compound	symmetry	theory	bulk modulus K [GPa]
Zn2InF8	P-1	r2SCAN+rVV10	43
rhombohedral Ba5Al9	R-3m, #166	r2SCAN	39